Calculated properties

At the PBEsol ΔSCF on r2SCAN+rVV10 geometries level, a Cl atom (in Cl3Ta; bonded to Ta; accepting an H bond from O; one of 2 alike) of the adsorbed product of the step O-H* + O-TaCl4* → (O)2TaCl3* + HCl (earlier: TaCl5 binds at O-H and loses Cl as HCl) on hydroxylated α-Al2O3 (0001) facet with bridge-bonded OH at a surface concentration of 15.3/nm² (adsorbed at an areal density of 0.73/nm²) (remark: its lab check passed, but had no case like this; the product may have lower forms) shows a Cl 2p3/2 BE (vs. E_vac of the adsorbate-free surface, one-point calibration to experiment) of 202.62 eV.
According to DFT (LDA), HfO2 in the monoclinic P21/c phase with cation-site fractions of 6.25% Y and 6.25% Gd and a compensating O-site vacancy fraction of 3.12% (fully relaxed, single Hf28Y2Gd2O62 SQS) (remark: not checked against measurements) has an energy difference from the polar Pca2_1 phase, E − E(Pca2_1) of -21.0 meV per formula unit.
At the hybrid DFT (HSE06) level, Be on C's site next to Be on C's site in C in Fd-3m (in its lowest form at each charge) shows a CTL (0/-1) referenced to the valence band edge, cell volume changed hydrostatically by -1.5% of 1.272 eV, a CTL (0/-1) referenced to the valence band edge, cell volume changed hydrostatically by +1.5% of 1.189 eV, a thermodynamic transition level 0/-1 above the valence band edge for -2% biaxial strain on (001), in the most stable defect orientation of 1.118 eV, a thermodynamic transition level 0/-1 above the valence band edge for +2% biaxial strain on (001), in the most stable defect orientation of 0.846 eV, a thermodynamic transition level (0/-1) relative to the valence band maximum, uniaxial stress along [110] giving -1% strain, energetically preferred orientation of 1.175 eV and a thermodynamic transition level (0/-1) relative to the valence band maximum, uniaxial stress along [110] giving +1% strain, energetically preferred orientation of 1.100 eV.
At the DFT (r2SCAN) level, a Zn atom (bonded to 4 O; 3.83 Å from the defect) at interstitial H (charge -1; as a hydroxyl; nearest metals Zn at 2.5 Å, Zn at 2.6 Å, Zn at 2.7 Å, Zn at 2.8 Å and Zn at 2.9 Å) in amorphous ternary oxide containing indium and zinc in a mole ratio of 1 to 2 (remark: such values missed their lab check; a learned potential made the glass; it may ionize in a larger cell; metals trap two of the electrons, and in HSE06 such forms are almost never as stable as charge +1; includes a lasting rearrangement of the glass) shows a ⁶⁷Zn NQCC (C_Q) of 15.9 MHz and an electric-field-gradient (EFG) asymmetry η of 0.49.
At the RPBE on rescaled rev-vdW-DF2 geometries level, Mg_Ti in TiSi(210) (Si/Ti-terminated, site depth 0.8 Å) (setting with a > c > b) (remark: the same calculation in rev-vdW-DF2 missed its lab check on pure metals) shows a ΔE_sub (Mg from Mg(s), Ti to Ti(s)) of 1.40 eV and an E_segr from a like site at 5.1 Å depth to this site (negative if exothermic) of -0.86 eV.
According to hybrid DFT (HSE06), C substituting for N complexed with C substituting for N in c-BN (charge +1, spin 1/2, about C2v symmetry, nucleus: N with 4 B at 1.51 to 1.59 Å, 2.74 Å from the atom with the most spin, mean of 4 alike) has a p-orbital spin population in the atom's PAW sphere of 0.017 electrons.
At the HSE06 on r2SCAN geometries level, an In atom (bonded to 6 O; 2.32 Å from the defect) at interstitial H (charge +1; as a hydroxyl; nearest metals In at 2.3 Å, In at 2.6 Å, In at 2.7 Å, In at 2.9 Å and In at 3.3 Å) in amorphous In-Ga-Zn oxide (In:Ga:Zn = 3:1:1) (remark: such values missed their lab check, which had only other elements; a learned potential made the glass; includes a lasting rearrangement of the glass) shows a ¹¹⁵In quadrupole coupling C_Q (eQV_zz/h) of -102 MHz.
At the BEEF-vdW on rev-vdW-DF2 geometries level, an ordered monolayer of the phosphonic acid C6H6F9O3P (R-PO(OH)2 → RPO3H* + ½ H2, R = 1H,1H,2H,2H-perfluorohexyl) on (111) face of bare platinum (packing density 3 molecules/nm², 1 per supercell) (remark: not checked against measurements) shows a ΔE_rxn per molecule (vs uncoated surface + gas, negative if favourable) of -0.80 eV and a bare-surface work function Φ0 of 5.92 eV.
According to DFT (r2SCAN), Ta substituting for Hf complexed with the H interstitial in m-HfO2 (charge 0, atom: O with 1 Ta at 1.97 Å and 2 Hf at 2.09 to 2.18 Å, 2.0 Å from the defect) has a ground-state Bader charge of O of -1.25 e and an O Bader charge variation ΔQ with respect to the perfect lattice of 0.04 e.
According to RPBE, F diffusion along the Σ11 (113)[1-10] symmetric tilt grain boundary in bcc W (remark: the same calculation in r2SCAN missed its lab check) has a [1-10] diffusion activation energy, migration plus any defect formation of 0.68 eV, a [33-2] diffusion activation energy, migration plus any defect formation of 3.28 eV, an activation energy in the easiest direction minus the bulk value of -0.46 eV and a Qgb − Qv + E_seg (minimum over directions, E_seg < 0 for segregation) of -3.66 eV.
According to transition-state theory on RPBE//r2SCAN+rVV10, the ligand transfer F* + CCl4 → Cl* + CFCl3, which hands Cl to a top Hf atom (originally bonded to 6 F) on HfF4 in the amorphous phase (1.39 nm² surface cell) (remark: r2SCAN+rVV10 missed its lab check on barriers; one site of one small amorphous model; the saddle may be that of another motion) has a base-10 logarithm of the forward rate per unoccupied site in s⁻¹, from the gas at 1 Torr, 150 °C of -13.4, a base-10 logarithm of the forward rate per unoccupied site in s⁻¹, from the gas at 1 Torr, 250 °C of -10.5 and a base-10 logarithm of the forward rate per unoccupied site in s⁻¹, from the gas at 1 Torr, 350 °C of -8.6.
According to rev-vdW-DF2, the band of the bend of CH bonded to two C and Ru (the 6th highest in wavenumber of 8 such; one mode per cell) at the reacting site after the step Ru(chd)(CO)3 → Ru(chd)(CO)2* + CO (chd = 1,3-cyclohexadiene) on α-cristobalite SiO2(101) with 4.9 single silanols per nm² (1.6 nm² cell) (remark: not checked against measurements; the product may have lower forms) has a surface-normal component of the infrared intensity per cell of 0.0 km/mol.
At the DD-PBE0 on HSE06 geometries level, Ni substituting for Si in zinc-blende SiGe (an ordered alloy, charge -1, spin 1/2, about Cs symmetry, nucleus: Ni with 4 Ge at 2.29 to 2.35 Å, part of the defect and with the most spin) (remark: transition-metal guests' couplings missed their lab check; not the lowest state that a search found; not HSE06's ground state; the orbital term is left out, and may be large) shows a dipolar hyperfine parameter T for ⁶¹Ni (A∥ = A_iso + 2T) of 30.7 MHz.
According to r2SCAN-D4/SMD//B3LYP-D4, the Si–O bond-breaking reaction of the SiO2 model cluster Si(OH)F2-OSi(OH)3 with HO2⁻ (O–O bond retained) in water (associative pathway, 3 additional explicit waters, etchant concentration 1 mol/L) (remark: this method missed its lab check; in ωB97M-V/SMD it lies below a neighboring minimum, so is no barrier from that side) has a Gibbs free energy of the fourth transition state (Si-O bond cleavage) relative to the separated reactants at 25 °C of -3.1 kJ/mol.
According to ωB97M-V//ωB97X-D3(BJ), the gas-phase proton-transfer reaction MoI4 + HCl → MoClI3 + HI (remark: this method missed its lab check on activation energies; part of the path wasn't followed, so the barrier may be higher) has an activation enthalpy at 298 K relative to the separated reactants on the triplet surface of 46.0 kJ/mol.
According to hybrid DFT (HSE06), O substituting for N complexed with a Ga-site vacancy in wurtzite GaN in #186 (μ_tot(q = -1) = 1 μB, μ_tot(q = -2) = 0 μB) (remark: such barriers missed their lab check, and real ones can be far lower) has a classical barrier to electron trapping by the defect in charge state -1, from configuration-coordinate curves of 0.18 eV, a Marcus barrier height for electron trapping at the defect with charge -1 of 0.24 eV and a nonradiative hole capture barrier in the Marcus approximation, charge state -2 before capture of 0.62 eV.